First-principles data

Ti9ZrGe6 (Amm2, no. 38) by LDA => density of states within about 0.4 eV of the Fermi level 0.757 states/eV per atom
Ru3TiO8 (C2/m, no. 12), -2% uniaxial deformation along [001] by PBE => density of states within about 0.4 eV of the Fermi level 0.715 states/eV per atom
one-dimensional long-period superstructure PdCu3 (P4/mmm) by PBE => density of states within about 0.4 eV of the Fermi level 0.300 states/eV per atom
Hf8C3N3 (C2/m, no. 12), -1% biaxial strain parallel to (001) by r2SCAN => density of states within about 0.4 eV of the Fermi level 0.421 states/eV per atom, energy relative to the unstrained cell 3.329 meV/atom, mean in-plane stress, positive in tension -3.987 GPa
Co6TiSiGe5 (P6mm) by PBE => density of states within about 0.4 eV of the Fermi level 0.732 states/eV per atom, largest spin moment on one atom 0.000 μB, spin polarisation near the Fermi level -1.09 %
Ta2NbV3N6 (P-6) by vdW-DF-C09 (remark: doubtful: the average over energy may be far from the value at the Fermi level itself, and can even change the other way) => density of states within about 0.4 eV of the Fermi level 0.240 states/eV per atom
NbW3S7Se (P3m1, no. 156) by r2SCAN+D3(BJ) => density of states within about 0.4 eV of the Fermi level 0.186 states/eV per atom
Mn3CuZn4 (Im-3m) by PBE => density of states within about 0.4 eV of the Fermi level 0.531 states/eV per atom, largest spin moment on one atom 3.305 μB
TaW2MoSe8 (P3m1) by PBE+D3(BJ) => density of states within about 0.4 eV of the Fermi level 0.200 states/eV per atom
VSn3S8 (Pmm2, no. 25) by PBE+D3(BJ) => density of states within about 0.4 eV of the Fermi level 0.362 states/eV per atom, spin polarisation near the Fermi level 5.35 %, largest spin moment on one atom 0.776 μB
Ni2CoMn (Pmmm, no. 47), -3% uniaxial deformation along [001] by PBE => density of states within about 0.4 eV of the Fermi level 1.264 states/eV per atom, largest spin moment on one atom 3.024 μB, energy relative to the unstrained cell 8.820 meV/atom, uniaxial stress, positive in tension -8.647 GPa
Pb4Na9 (Cmcm, no. 63) by r2SCAN+rVV10 => density of states within about 0.4 eV of the Fermi level 0.269 states/eV per atom
Ni9Fe2Mn (P-3m1, no. 164), +0.75% biaxial strain parallel to (0001) by WC => density of states within about 0.4 eV of the Fermi level 0.835 states/eV per atom, spin polarisation near the Fermi level -33.81 %, largest spin moment on one atom 3.119 μB
MoNbSe2S2 (P3m1, no. 156), P3m1 configuration, 40% heteroatomic pairs by r2SCAN+D3(BJ)-ATM+SOC => density of states within about 0.4 eV of the Fermi level 0.365 states/eV per atom
CrN (I4/mmm, no. 139) by LDA (remark: doubtful) => density of states within about 0.4 eV of the Fermi level 0.784 states/eV per atom
CdMn5Te6 (C2/m) by WC => density of states within about 0.4 eV of the Fermi level 0.686 states/eV per atom, spin polarisation near the Fermi level -8.50 %, largest spin moment on one atom 3.849 μB
SrBaO20 (P422, no. 89), +2% uniaxial deformation along [110] by PBE+D3(BJ) => density of states within about 0.4 eV of the Fermi level 0.597 states/eV per atom, energy relative to the unstrained cell 0.368 meV/atom, uniaxial stress, positive in tension 0.674 GPa
VTa2Si3C6 (P3m1, no. 156) by AM05 => density of states within about 0.4 eV of the Fermi level 0.399 states/eV per atom
Al3B5As8 (Pm, no. 6), under 6 GPa by r2SCAN+rVV10 => density of states within about 0.4 eV of the Fermi level 0.166 states/eV per atom
Ni6Pt5Mn (P4/mmm, no. 123), -1% biaxial strain parallel to (001) by PBEsol => density of states within about 0.4 eV of the Fermi level 1.449 states/eV per atom, spin polarisation near the Fermi level -20.70 %, largest spin moment on one atom 3.307 μB, energy relative to the unstrained cell 1.848 meV/atom, mean in-plane stress, positive in tension -2.588 GPa
Zr2SSe2Te (P3m1) by PBE+D3(BJ) => density of states within about 0.4 eV of the Fermi level 0.468 states/eV per atom
Sn4S3Se3Te2 (Pm, no. 6), fixed Pt4S3Se3Te2 cell by PBE+D3(BJ) => density of states within about 0.4 eV of the Fermi level 0.288 states/eV per atom
Sn2Ge3Si3 (Cm, no. 8), -1.2% uniaxial deformation along [100] by LDA => density of states within about 0.4 eV of the Fermi level 0.058 states/eV per atom
PdNi7Ge4Si4 (Pm), +1.6% uniaxial strain along [001] by PBEsol => density of states within about 0.4 eV of the Fermi level 0.307 states/eV per atom, energy relative to the unstrained cell 0.988 meV/atom, uniaxial stress, positive in tension 1.714 GPa
CrMo5W2N8 (Pm, no. 6), -3% strain along [010], no Poisson relaxation by PBEsol => density of states within about 0.4 eV of the Fermi level 0.418 states/eV per atom, energy relative to the unstrained cell 19.55 meV/atom, uniaxial stress, positive in tension -22.27 GPa
NiO (P4/nmm, no. 129), fixed SnO cell by LDA+U => density of states within about 0.4 eV of the Fermi level 0.484 states/eV per atom, spin polarisation near the Fermi level -47.56 %, largest spin moment on one atom 1.192 μB; vs expt.: unstrained NiO (Fm-3m): ordered moment = 1.81 μB (single crystal, for Ni, spin moment gS, neutron diffraction)
Mo6CaS8 (R-3) by rev-vdW-DF2 (remark: doubtful) => density of states within about 0.4 eV of the Fermi level 0.453 states/eV per atom
Pb3Si4C3Ge4 (R3m, no. 160) by PBEsol => density of states within about 0.4 eV of the Fermi level 0.277 states/eV per atom
Ni2Cu (P-3m1) by PW91 => density of states within about 0.4 eV of the Fermi level 1.193 states/eV per atom, spin polarisation near the Fermi level -48.66 %, largest spin moment on one atom 0.670 μB
Al10Co3PtRh (Pm, no. 6) by PBEsol => density of states within about 0.4 eV of the Fermi level 0.427 states/eV per atom
In3B5As8 (Pm, no. 6) by revTPSS => density of states within about 0.4 eV of the Fermi level 0.236 states/eV per atom
W3TaO8 (Pmmm, no. 47) by revTPSS => density of states within about 0.4 eV of the Fermi level 0.388 states/eV per atom